DFT results

Ga$_4$AlAsPSb$_3$ (space group P1, #1), ordered P1 structure with 60% unlike-atom pairs by GGA-PBE -> total energy with respect to the P1 configuration with 80% unlike-atom pairs 1.150 meV/atom